DFT results

| compound | symmetry | system | functional | remark | result |
|---|---|---|---|---|---|
| a-HfO2 (6.7 OH/nm²) | - | (cyclopentadienyl)tris(dimethylamido)hafnium adsorbed on a full inhibitor layer of methanethiol (bound by MeSH + OH* → CH3S* + H2O; 3.3 per nm²), less one molecule per cell,, 1.19 nm² surface unit cell | rev-vdW-DF2//r2SCAN+rVV10 | not checked against measurements; one patch of a glass that a learned potential made | molecular adsorption energy (negative if bound) -1.04 eV |
| Ni(CH3N(CH2)CH2CH(CH3)O) moiety bound to the (111) face of elemental nickel | - | - | rev-vdW-DF2 | - | adsorbate net charge from Bader charge analysis -0.23 e; change in work function due to adsorption of one adsorbate per 0.85 nm² -2.02 eV; highest-frequency harmonic mode of the adsorbate 3095 1/cm |
| isolated neutral Be–Ti atom pair | - | pair potential normalized to the Coulomb repulsion of the bare nuclei, lowest electronic state obtained | scalar-relativistic r2SCAN | not checked against measurements | screening function of the repulsive pair potential at 0.07 Å 0.617; screening function of the repulsive pair potential at 0.1 Å 0.521; screening function of the repulsive pair potential at 0.125 Å 0.459; screening function of the repulsive pair potential at 0.15 Å 0.408; screening function of the repulsive pair potential at 0.2 Å 0.327; screening function of the repulsive pair potential at 0.25 Å 0.261 |
| gaseous LaF3⁻ | - | doublet, anion of: lanthanum trifluoride | ωB97X-D3(BJ) | - | zero-point energy 0.106 eV |
| amorphous InGaZnO4 with 6.9 OH per nm² | - | reaction C4H9S* + H* → BuSH at a full inhibitor layer of butanethiol (bound by BuSH + OH* → C4H9S* + H2O; 5.2 per nm²), 1.16 nm² cell | optB88-vdW//r2SCAN+rVV10 | r2SCAN+rVV10 missed its lab check on layers' densities and losses; one patch of a glass that a learned potential made; the slab has a lower form | activation energy Ea 1.14 eV; heat of reaction at the DFT energy level (ΔE), to adsorbed products 0.96 eV; reaction energy with products at infinite separation 2.02 eV; ΔE_des (gaseous product) 1.06 eV |
| reaction of adsorbed hfac with adsorbed CH3CH2OH to give adsorbed Hhfac and adsorbed CH3CH2O on Rh(111) | - | Hhfac: hexafluoroacetylacetone (enol), hfac: hexafluoroacetylacetonate | harmonic transition-state theory on RPBE//rev-vdW-DF2 | - | log10(k_rev/s⁻¹) at 300 °C, per site at unit coverages 10.2 |
| α-cristobalite SiO2(101) surface with a single-silanol density of 4.9 nm⁻² | - | reaction O-H* + InMe3 → O-InMe2* + CH4 (first ligand exchange), surface cell area 1.63 nm² | transition-state theory on ωB97M-V//r2SCAN+rVV10 with a CCSD(T) cluster correction | r2SCAN+rVV10 missed its lab check on barriers | log10 of the number of barrier crossings per second per free site from the gas at 1 Torr, 100 °C 1.4; log10 of the number of barrier crossings per second per free site from the gas at 1 Torr, 200 °C 1.1; log10 of the number of barrier crossings per second per free site from the gas at 1 Torr, 300 °C 0.9; log10 of the number of barrier crossings per second per free site from the gas at 1 Torr, 400 °C 0.7; log10(k/s⁻¹) from the adsorbed state at 100 °C 3.2; log10(k/s⁻¹) from the adsorbed state at 200 °C 5.0 |
| interstitial O in non-crystalline Ga-Zn oxide of metal ratio Ga:Zn = 5:1 | - | at a site where it rests at charge 0 as a peroxide ion, with O bonded to Ga at 1.87 Å, and O bonded to Ga at 1.87 Å, Ga at 2.11 Å, Fermi level at the conduction band minimum, against ½O2 | HISS | a learned potential made the glass; not checked against measurements, and a related check on crystals missed; one site in one model | ΔEf (charge 0) 1.18 eV |
| gas-phase reaction Sc(Me-amd)Cp2 → ScCp2 + Me-amd | - | Me-amd: N,N'-dimethylacetamidinate | PBE0-D3(BJ) | not checked against measurements | reaction enthalpy at 298 K 420.9 kJ mol⁻¹; reaction entropy change, ΔSr, at 298 K and 1 bar 209 J/(mol K) |
| gas-phase reaction Hf(vinyl)Cl3 → HfHCl3 + C2H2 | - | - | transition-state theory on PBE0-D3(BJ) | not checked against measurements; the saddle lies below the separated products | log10 k_uni (s⁻¹) in the high-pressure limit at 200 °C -7.7; log10 k_uni (s⁻¹) in the high-pressure limit at 300 °C -4.0; log10 k_uni (s⁻¹) in the high-pressure limit at 400 °C -1.4 |
| amorphous In-Ga-Zn oxide (In:Ga:Zn = 1:3:2) | - | In atom (neighbours O at 2.11, 2.12, 2.18, 2.19, 2.29 and 2.44 Å; nearest metal Ga at 2.97 Å; 2.44 Å from the defect) at an O vacancy (charge +1; the missing O was bonded to 1 In and 3 Ga; nearest metals Ga at 1.6 Å, Ga at 1.8 Å, Ga at 2.3 Å, In at 2.4 Å and Ga at 3.2 Å) | HSE06 on r2SCAN geometries | a learned potential made the glass; this form is never the stable one in HSE06 | spin-up minus spin-down s-electron count in the atomic PAW sphere -0.002 electrons; p-projected spin density integrated over the atomic PAW sphere -0.001 electrons; d component of the site-projected spin magnetisation (PAW sphere) 0.000 electrons |
| Dy2O3 | Ia-3 | Ta on Dy's site, on the 24d site with 6 O neighbours at a mean 2.28 Å | DD-RSH-CAM | - | nearest-neighbour Ta–O distance, charge state +2 1.96 Å; off-center displacement of Ta (charge state +2) 0.02 Å; nearest-neighbour Ta–O distance, charge state +1 1.99 Å; off-center displacement of Ta (charge state +1) 0.04 Å; nearest-neighbour Ta–O distance, charge state 0 1.95 Å; off-center displacement of Ta (charge state 0) 0.54 Å |
| freestanding anatase (I41/amd) TiO2 (001) slab with 6 cation layers | - | 2×2 slab, 3 NH replacing as many O per surface per 57 Å² cell | r2SCAN+rVV10 | not checked against measurements | cation interlayer distance d_1,2, counted from the surface and averaged over the two sides of the slab 2.304 Å; cation interlayer distance d_2,3, counted from the surface and averaged over the two sides of the slab 2.379 Å; cation interlayer distance d_3,4, counted from the surface and averaged over the two sides of the slab 2.387 Å |
| aqueous [CuF(OH)(H2O)3] complex | - | square pyramidal, doublet | B3LYP-D4/C-PCM with no outer waters | - | d(O–H) of the most positively charged hydrogen 0.971 Å; ZPE correction 226.6 kJ mol⁻¹; coordination number of Cu 5 |
| amorphous indium gallium oxide with an atomic In:Ga ratio of 3:1 | - | O atom (bonded to 2 In and 1 Ga; 3.82 Å from the defect) at interstitial H (charge -1; as a hydroxyl; nearest metals In at 2.5 Å, In at 2.7 Å, In at 2.7 Å, In at 2.7 Å and In at 2.8 Å) | r²SCAN | not checked against measurements; a learned potential made the glass; it may ionize in a larger cell; metals trap two of the electrons, and in HSE06 such forms are almost never as stable as charge +1; without the cell's charged background, about 0.2 eV higher per unit of positive charge; with the core hole its sign may differ | initial-state oxygen 1s core-electron binding energy minus its mean value in the film without defects -0.08 eV; initial-state ΔBE(O 1s) vs. the same atom without the defect -0.01 eV |
| Si(110) surface with its remaining dangling bonds terminated by H | - | reaction GeH4(g) → GeH3* + H* (dissociative adsorption; GeH3 goes to the Si atom and H to the Ge atom) at two bonded surface atoms (bare Si and bare Ge), surface cell area 1.25 nm² | transition-state theory on HSE06-D3(BJ)//r2SCAN+rVV10 | r2SCAN+rVV10 missed its lab check on barriers; a lower path may exist; one fragment hasn't reached its own site | log10 of the number of barrier crossings per second per free site from the gas at 1 Torr, 400 °C 2.1; log10 of the number of barrier crossings per second per free site from the gas at 1 Torr, 600 °C 2.5; log10 of the number of barrier crossings per second per free site from the gas at 1 Torr, 800 °C 2.7; log10 of the number of barrier crossings per second per free site from the gas at 1 Torr, 1000 °C 2.9; log10(k/s⁻¹) from the adsorbed state at 400 °C 8.4; log10(k/s⁻¹) from the adsorbed state at 600 °C 9.3 |